Computed values

- cubic CuPdSc2 (Fm-3m), neutral Cu vacancy, cell size N_atoms = 32: PBEsol D(E) averaged from about 0.4 eV below to about 0.4 eV above E_F 0.793 states/eV per atom
- tetragonal Sc12Y2Se15S (P-4m2): r2SCAN D(E) averaged from about 0.4 eV below to about 0.4 eV above E_F 0.434 states/eV per atom
- Ta2Fe3Ga (P63/mmc): r2SCAN D(E) averaged from about 0.4 eV below to about 0.4 eV above E_F 0.672 states/eV per atom, electron spin polarization in an energy window around E_F 46.49 %, largest single-site spin moment (m_max) 2.066 μB
- A15 IrTi3, Mg at the Ir position, 12.5% Mg doping: PBEsol D(E) averaged from about 0.4 eV below to about 0.4 eV above E_F 1.332 states/eV per atom
- monoclinic ScY4Se7 (Cm), P at the Se position (site 5 of 7), on 1 of 21 sublattice sites: rev-vdW-DF2 D(E) averaged from about 0.4 eV below to about 0.4 eV above E_F 0.180 states/eV per atom
- Ti3MoC2N2 (C2): LDA D(E) averaged from about 0.4 eV below to about 0.4 eV above E_F 0.379 states/eV per atom
- ZrTiPd2Cu2In2 (P-4m2), Hf substituting for Zr, 1 in 4: N12 D(E) averaged from about 0.4 eV below to about 0.4 eV above E_F 0.476 states/eV per atom
- cubic Bi3Yb4 (I-43d): r2SCAN (remark: doubtful: the average over energy may be far from the value at the Fermi level itself, and can even change the other way) D(E) averaged from about 0.4 eV below to about 0.4 eV above E_F 8.800 states/eV per atom
- Heusler AlCo2Ta, Mo at the Ta position, on 1 of 8 sublattice sites: r2SCAN D(E) averaged from about 0.4 eV below to about 0.4 eV above E_F 0.198 states/eV per atom, electron spin polarization in an energy window around E_F 96.99 %, total spin magnetic moment of the cell 17 μB, largest single-site spin moment (m_max) 1.240 μB
- Ti4SnSiN2 (P-6m2): PBEsol D(E) averaged from about 0.4 eV below to about 0.4 eV above E_F 0.564 states/eV per atom
- hexagonal Ir3Ca5O12 (P-62m), Se at the O position (4-fold site), on 1 of 24 sublattice sites: PBEsol D(E) averaged from about 0.4 eV below to about 0.4 eV above E_F 0.548 states/eV per atom
- tetragonal CoIr9Ru2 (P4/mmm), Rh at the Co position, on 1 of 4 sublattice sites: PBEsol D(E) averaged from about 0.4 eV below to about 0.4 eV above E_F 0.943 states/eV per atom, electron spin polarization in an energy window around E_F -1.03 %
- Ta4W3Mo (Pmmm), neutral Ta vacancy (next to 8 W), 32-atom cell: PBEsol (remark: doubtful: the average over energy may be far from the value at the Fermi level itself, and can even change the other way) D(E) averaged from about 0.4 eV below to about 0.4 eV above E_F 0.797 states/eV per atom
- tetragonal Cu5Rh4 (I4/mmm), neutral Cu antisite on the Rh site, cell size N_atoms = 27: MS1 D(E) averaged from about 0.4 eV below to about 0.4 eV above E_F 0.998 states/eV per atom
- monoclinic In2B2As3Sb (Cm), neutral In vacancy (next to 2 As and 2 Sb), cell size N_atoms = 48: HSE06 D(E) averaged from about 0.4 eV below to about 0.4 eV above E_F 0.042 states/eV per atom
- orthorhombic WHfSi (Pnma), Zr at the Hf position, on 1 of 8 sublattice sites: optB88-vdW D(E) averaged from about 0.4 eV below to about 0.4 eV above E_F 0.396 states/eV per atom
- tetragonal GaAgMg2Ba (I4mm): WC D(E) averaged from about 0.4 eV below to about 0.4 eV above E_F 0.652 states/eV per atom
- tetragonal Pd4Sr2GeAs3 (P-4m2), neutral Pd vacancy (site 1 of 3), cell size N_atoms = 30: HSE06 D(E) averaged from about 0.4 eV below to about 0.4 eV above E_F 0.422 states/eV per atom
- rhombohedral Mo3S3Br (R-3), neutral Mo vacancy, cell size N_atoms = 28: SOGGA11 D(E) averaged from about 0.4 eV below to about 0.4 eV above E_F 0.434 states/eV per atom
- SrIrZnSn (R3m): MS1 D(E) averaged from about 0.4 eV below to about 0.4 eV above E_F 0.425 states/eV per atom
- monoclinic BiInPd4Mn2 (C2/m): PBEsol D(E) averaged from about 0.4 eV below to about 0.4 eV above E_F 0.469 states/eV per atom, electron spin polarization in an energy window around E_F -21.74 %, largest single-site spin moment (m_max) 4.025 μB
- orthorhombic Co3IrSi2 (Pmc21): r2SCAN D(E) averaged from about 0.4 eV below to about 0.4 eV above E_F 0.587 states/eV per atom, electron spin polarization in an energy window around E_F -38.55 %, largest single-site spin moment (m_max) 1.399 μB
- hexagonal Ta (P63/mmc), substitutional Ti dopant (16-fold site), on 1 of 36 sublattice sites: HSE12s D(E) averaged from about 0.4 eV below to about 0.4 eV above E_F 0.709 states/eV per atom
- hexagonal Ga2Au3Ba (P6/mmm), neutral Au vacancy, cell size N_atoms = 36: PBEsol D(E) averaged from about 0.4 eV below to about 0.4 eV above E_F 0.448 states/eV per atom